According to PBE+D3(BJ), a Sb-on-Te substitution in MoSTe in P-3m1, trigonal (1 in 8) has a substitution energy of 0.7 eV.
According to SevenNet-l3i5 (machine-learned potential), Bi substituting for Sn in A15 Nb3Sn in Pm-3n (1 in 8) has a substitution energy of 0.9 eV.
According to DFT (PBEsol), N substituting for O (site 3 of 4) in ZnSiO3 in Imm2 (1 in 30) has a substitution energy of 4.3 eV.
At the DFT (LDA) level, a F-on-O substitution in alpha-quartz SiO2 in P3_121, trigonal (1 in 18) (remark: doubtful: it includes the strain energy of another functional's geometry) shows a substitution energy of 3.2 eV.
At the MACE-MPA-0 (machine-learned potential) level, Ni at a substitutional site in fcc Ru (1 in 27) shows a substitution energy of 0.2 eV.
According to DFT (PBEsol), a Ta-on-Nb substitution in LiZnNbO4 in P4_122, tetragonal (1 in 4) has a substitution energy of -0.5 eV.
According to DFT (r2SCAN), a Cl-on-S substitution (site 4 of 4) in HfTiS4 in Pc, monoclinic (1 in 16) has a substitution energy of -0.6 eV.
At the DFT (PBEsol) level, F substituting for O (6-fold site) in hexagonal La2O3 in P-3m1 (under +1.5% of biaxial strain in the (0001) plane, 1 in 18) shows a substitution energy of 0.5 eV.
According to PET-OMat-S (machine-learned potential), a Na-on-Ba substitution in BaCaF4 in R-3m, rhombohedral (1 in 4) has a substitution energy of 6.0 eV.
At the SevenNet-0 (machine-learned potential) level, Sb substituting for Mg (site 2 of 2) in Mg4ZnO5 in R-3m (1 in 16) shows a substitution energy of 7.6 eV.
At the DFT (LDA) level, a S-on-As substitution in Al5P4As in R3m, rhombohedral (1 in 4) shows a substitution energy of -0.4 eV.
At the MACE-MPA-0 (machine-learned potential) level, N substituting for C (site 1 of 6) in TaSiC2 in P3m1 (1 in 24) shows a substitution energy of -1.0 eV.
At the DFT (PBE) level, a F-on-O substitution in rutile IrO2 (1 in 16) (remark: doubtful: it includes the strain energy of another functional's geometry) shows a substitution energy of 0.4 eV.
According to SevenNet-l3i5 (machine-learned potential), a Bi-on-Nb substitution in HfNbCN in R3m, rhombohedral (1 in 7) has a substitution energy of 6.1 eV.
According to DFT (r2SCAN), a Bi-on-Sn substitution (site 3 of 3) in SnSiGe2 in P3m1, trigonal (1 in 9) (remark: doubtful: it includes the strain energy of another functional's geometry) has a substitution energy of 1.1 eV.
At the DFT (r2SCAN) level, a Sb-on-Se substitution (next to 3 Mo) in WMoSe2Te2 in P3m1, trigonal (1 in 8) (remark: doubtful: it includes the strain energy of another functional's geometry) shows a substitution energy of 2.0 eV.
At the PBE+D3(BJ) level, As substituting for Te in BiSbSe2Te in R3m (1 in 7) shows a substitution energy of 0.8 eV.
At the PET-OMAD-S (machine-learned potential) level, a Si-on-P substitution in CaCuP in P6_3/mmc, hexagonal (1 in 8) shows a substitution energy of 1.7 eV.
According to DFT (PBEsol), a La-on-In substitution (site 1 of 3) in ScIn3O6 in R3, rhombohedral (1 in 9) (remark: doubtful: it includes the strain energy of another functional's geometry) has a substitution energy of -4.0 eV.
According to DFT (PBEsol), a Ti-on-Zr substitution in ZrMo2 in I4_1/amd, tetragonal (under -0.8% of biaxial strain in the (001) plane, 1 in 8) has a substitution energy of 0.5 eV.
According to DFT (r2SCAN), an As-on-Si substitution (site 9 of 9) in GeSi9 in R3m, rhombohedral (1 in 36) (remark: doubtful: it includes the strain energy of another functional's geometry) has a substitution energy of 0.4 eV.
At the rev-vdW-DF2 level, Ge substituting for Ga in InGaAs2 in P3m1 (under -1.5% of biaxial strain in the (0001) plane, 1 in 9) (remark: doubtful: it includes the strain energy of another functional's geometry) shows a substitution energy of 1.0 eV.
At the PBE+D3(BJ) level, a P-on-Se substitution in sphalerite-type CdSe (1 in 16) (remark: doubtful: it includes the strain energy of another functional's geometry) shows a substitution energy of 2.0 eV.
According to DFT (LDA), Ge substituting for N in CuAu-ordered AlGaN2 in P-4m2 (1 in 16) has a substitution energy of 7.2 eV.